Simulation summary

When rhombohedral ordered Sc0.5In0.5N in R3m is calculated with evGW@r²SCAN, the calculated smallest direct gap is 2.391 eV.
We ran AM05 on tetragonal Ti2Ni in I4/mmm and found that its density of states within about 0.2 eV of the Fermi energy is 0.766 states/eV per atom and its mean magnitude of the group velocity on the Fermi surface is 3.364 10⁵ m/s.